Compound	Space group	Case	Method	Work function [eV]
LaThB4C2	Pbam	(001) surface	r2SCAN	2.6
ordered Hf0.5Zr0.5Ru	No. 225	(331) surface plane	r2SCAN	3.8
NiAcC2	No. 38	(100) surface plane, no spin	PBEsol	2.5
Au2Co3Ta4	No. 139	(107) surface plane	r2SCAN	4.7
Zr6Sn2C	P21/c	(010) surface	r2SCAN	3.4
Zr9C6As4	No. 12	(11-1) surface plane	r2SCAN	4.1
MnGe	P63/mmc	(10-10) surface	r2SCAN	4.7
NbTi5C4	No. 12	(101) surface plane	r2SCAN	4.1
HfSc5N5	No. 12	(010) surface plane	r²SCAN+rVV10	2.4
BiNi2Th2	No. 127	(111) surface plane, no spin	r2SCAN	3.4
LiNi2Al	Fm-3m	(110) surface	r2SCAN	4.2
Nb3O7	C2/m	(20-1) surface	r2SCAN	3.1
OsPdSbTe3	No. 4	(100) surface plane	r2SCAN	4.8
Ta2WC3	R-3m	(10-11) surface	r2SCAN	4.9
Co2FeSi3	No. 65	(100) surface plane	r2SCAN	4.9
Pt3W	No. 139	(114) surface plane	r2SCAN	4.9